First-principles data

gas-phase dissociative electron attachment e⁻ + AlF3(NHMe2) → AlF2(NHMe2)⁻ (as loosely held pieces) + F by r2SCAN-D4//ωB97X-D3(BJ) (remark: not checked against measurements) -> thermochemical threshold at 0 K 6.27 eV
B3-type AlN with Cr at 50% cation-site occupancy, no applied stress, one SQS realization with cell contents Al24Cr24N48 by DFT (LDA) (remark: not checked against measurements; a structure wasn't relaxed in its final electronic state; an electronic state is unsure; a structure has almost no gap, so the k-mesh may be too coarse; sensitive to the k-mesh or electronic state) -> relative energy with respect to the wurtzite phase -46.5 meV per formula unit
MoO2I2 + H2O → MoO(OH)2I2 (addition, gas phase) by PW6B95-D3(BJ)//ωB97X-D3(BJ) (remark: not checked against measurements) -> enthalpic barrier at 298 K from infinitely separated reactants along the singlet reaction path 73.0 kJ mol⁻¹
CH3O adsorbed on Si-terminated C49-TiSi2(021) (axes a < c < b) by RPBE//rev-vdW-DF2 (remark: the same calculation in rev-vdW-DF2 missed its lab check) -> E_form (ref. CH4(g), H2O(g), H2(g)) 0.39 eV
amorphous Ga-Zn oxide (Ga:Zn = 1:2), Ga atom (neighbours O at 1.80, 1.87, 1.88 and 1.88 Å; nearest metal Zn at 2.99 Å; 4.92 Å from the defect) at an O vacancy (charge +1; the missing O was bonded to 3 Ga; nearest metals Ga at 1.6 Å, Ga at 1.9 Å, Ga at 2.4 Å, Zn at 3.5 Å and Zn at 3.7 Å) by HSE06 on r2SCAN geometries (remark: not checked against measurements; a learned potential made the glass; this method's Ga and In couplings were 30 to 70% too small in two measured radicals; the isotropic part lacks core polarization; this form is never the stable one in HSE06) -> a_iso for ⁶⁹Ga 31.6 MHz, smallest-magnitude ⁶⁹Ga A-tensor principal value 28.8 MHz, principal value of A(⁶⁹Ga) with the second-largest magnitude 28.9 MHz, gallium-69 principal hyperfine parameter A of largest magnitude 37.1 MHz
gas-phase reaction ZrCl(OH)3 → ZrCl(OH)2 + OH by a collision-limit estimate on PBE0-D3(BJ) (remark: not checked against measurements) -> log10 of an upper bound on the high-pressure rate constant in s⁻¹ at 200 °C -38.8, log10 of an upper bound on the high-pressure rate constant in s⁻¹ at 300 °C -29.1, log10 of an upper bound on the high-pressure rate constant in s⁻¹ at 400 °C -22.3
an O vacancy with added 2 H near the interface of amorphous HfO2 on amorphous InGaZnO4, 0.0 Å into the amorphous HfO2 from interface 1 by HISS (remark: one site in one model; one charge is only metastable; the glass itself may hold the carrier; the passivant doesn't stay bonded at the defect; includes a wider rearrangement of the stack; its depth differs with its charge; the same calculation in HSE06 missed its lab check) -> thermodynamic charge-state transition energy (+4/+2) measured from the valence band top of amorphous InGaZnO4 3.88 eV
fluorine substituting for oxygen in amorphous indium gallium oxide with In:Ga = 3:1, Fermi level at the conduction band edge, reference states ½F2 and ½O2, oxygen site with original nearest neighbors Ga (1.85 Å) and In (2.17, 2.31, 2.32 Å) by DFT-r2SCAN (remark: a learned potential made the glass; not checked against measurements; one site in one model; in a larger cell the conduction band may take its electrons; includes a lasting rearrangement of the glass) -> defect formation energy E^f[X^q] for q = -1 2.61 eV
InNi2La2 (space group Pbam, orthorhombic), r²SCAN geometry, c < a < b setting by HSE06 + Boltzmann transport with a constant mean free path (remark: not checked against measurements) -> transverse orbital magnetoresistance Δρ/ρ at Bλ = 100 T nm (averaged over three axes) 3.6 %, transverse orbital magnetoresistance Δρ/ρ at Bλ = 1000 T nm (averaged over three axes) 72 %, longitudinal orbital magnetoresistance Δρ/ρ at Bℓ = 100 T nm, averaged over three axes 1.2 %, longitudinal orbital magnetoresistance Δρ/ρ at Bℓ = 1000 T nm, averaged over three axes 21 %
InGaZnO4 (amorphous, quench rate = 3 K/ps), In atom (with a share of the trapped electrons; neighbours O at 2.07, 2.10 and 2.36 Å; nearest metal In at 2.93 Å; 1.79 Å from the defect) at an O vacancy holding one H (charge -1; as H on metal; the missing O was bonded to 2 In and 1 Zn; nearest metals In at 1.8 Å, In at 1.8 Å, Zn at 2.0 Å, Ga at 3.0 Å and Ga at 3.4 Å) by DFT-r2SCAN (remark: a learned potential made the glass; metals trap two of the electrons, and in HSE06 such forms are almost never as stable as charge +1) -> s-electron gain inside the atomic sphere vs. the same atom with no defect 0.16
quartz (silicon dioxide) (space group P3_221, trigonal), As_{Si}-Mg_{Si} associate, charge -1, atom: O with 1 As at 1.62 Å and 1 Mg at 1.99 Å, 1.6 Å from the defect by r2SCAN ΔSCF (remark: such values missed their lab check) -> O 1s binding energy shift with respect to the pristine bulk -1.36 eV, O 1s BE shift due to initial-state effects, relative to the perfect lattice -0.67 eV, screening contribution to the O 1s binding-energy shift with respect to the pristine crystal -0.69 eV
Ge in place of one Sc atom 4.9 Å below the Al/Sc-terminated Al3Sc(111) surface by rev-vdW-DF2 -> perpendicular height of germanium measured from the outermost atoms of the clean surface -4.54 Å, off-centre displacement of the germanium atom 0.37 Å, Ge–Al NN distance 2.69 Å, Bader net atomic charge Q(Ge) -0.92 e, greatest distance moved by a host atom 0.09 Å
initially bare amorphous HfO2 surface after substitution of 2 Br for each of 5.0 O atoms per nm², 1.20 nm² supercell by HSE06//r2SCAN+rVV10 (remark: a rebuilt layer, which a real surface needn't reach; one patch of a glass that a learned potential made) -> shift of the vacuum level from the unmodified surface, relative to the potential deep in the slab 1.14 eV
the reaction Ti(CH3)I3* → TiI3* + CH3* on Al-terminated Al3Ti(110) by rev-vdW-DF2 -> titanium-carbon distance in the activated complex (bond being broken) 3.88 Å, ν_imag of the transition state (magnitude, slab frozen) 10 cm⁻¹, total net Bader charge of the adsorbed species in the TS geometry -1.52 e, ZPE difference between transition state and initial state -0.04 eV
single Y atom on free-standing ML 1H-WS2 with a pair of nearest-neighbour vacant S columns by r2SCAN+rVV10 (remark: this method missed its lab check; a lower state that displaces an atom of the sheet isn't counted) -> depth of the deepest binding site below the free-atom energy (positive if bound) 5.60 eV, most favourable site energy per Y atom relative to bulk Y -1.26 eV, energy of the most strongly bound site measured from the adatom state on the pristine sheet -3.62 eV
Si(100)-(2×1) with one OH and one H coadsorbed on each dimer in a non-alternating arrangement along the row, Al atom (in AlCl; bonded to Cl, and to 2 O of the surface) of the adsorbed product of the step O-H* + O-AlCl2* → (O)2AlCl* + HCl (earlier: AlCl3 monomer binds at O-H and loses Cl as HCl), surface concentration Γ = 0.85 nm⁻² by PBEsol ΔSCF on r2SCAN+rVV10 geometries (remark: its lab check passed, but had no case like this; its calibration, in a metal, may not carry over; the product may have lower forms) -> BE(Al 2p3/2) relative to E_vac of the surface prior to adsorption (single-line experimental calibration) 79.61 eV